With r²SCAN, we obtain for AlC$_2$CsO$_4$S$_2$ (space group P$\bar{1}$, #2) (remark: doubtful: the cell and its end members may not have kept one structure) an energy of mixing from CsAlC2O6 and CsAlC2S6 in the R-3 structure of 61.36 meV/atom.
Calculations on AlC$_2$CsO$_3$S$_3$ (space group P1, #1) with r²SCAN (remark: doubtful: the cell and its end members may not have kept one structure) yield an energy of mixing from CsAlC2O6 and CsAlC2S6 in the R-3 structure of 59.86 meV/atom.